DFT results

r²SCAN gives delafossite PrCuO<sub>2</sub> (remark: 4f levels left out) an energy above hull of 35 meV/atom and a density of 5.55 g/cm³.